{"formula": "freestanding GaN thin film with (110) surfaces and 10 cation layers derived from the Fm-3m rocksalt structure", "case": "2×2 cell, with 3 H2O taken up on each face per 50 Å² cell", "xc": "one-shot HSE06 on r²SCAN+rVV10 orbitals and geometries", "remark": "not checked against measurements; the film's outer layers changed phase; sensitive to the arrangement of H; the k-mesh can miss a band edge", "electron affinity (from the bulk band edge, mean of both faces) [eV]": 2.49}
{"formula": "a free-standing (011) film of 8 cation layers cut from monoclinic (P21/c) Hf0.5Zr0.5O2", "case": "Hf and Zr in alternate planes, with 3 NH3 taken up on each face per 38 Å² cell", "xc": "one-shot HSE06 on r²SCAN+rVV10 orbitals and geometries", "remark": "not checked against measurements; sensitive to the arrangement of H; the k-mesh can miss a band edge", "electron affinity (from the bulk band edge, face with the higher vacuum level) [eV]": -0.26, "electron affinity (from the bulk band edge, face with the lower vacuum level) [eV]": -0.33}
{"formula": "free-standing rutile (P42/mnm) TiO2(110) slab with 6 cation layers", "case": "2×1 cell, bare, doped with 1 Ge for Ti per 38 Å² cell, dopants in the middle layers", "xc": "one-shot HSE06 on r²SCAN+rVV10 orbitals and geometries", "remark": "not checked against measurements; one-shot gaps come out too wide in this compound; the k-mesh can miss a band edge", "electron affinity (mean of both faces) [eV]": 4.51, "theoretical band gap (counting any surface states) [eV]": 3.8}
{"formula": "isolated slab with 6 metal-atom layers built from bulk ferroelectric Pca21 HfO2 in the (010) orientation", "case": "polar axis c, with 1 NH3 taken up on each face per 26 Å² cell", "xc": "HSE06 on r²SCAN+rVV10 geometries", "remark": "not checked against measurements; sensitive to the arrangement of H; the k-mesh can miss a band edge", "electron affinity (mean of both faces) [eV]": 0.79}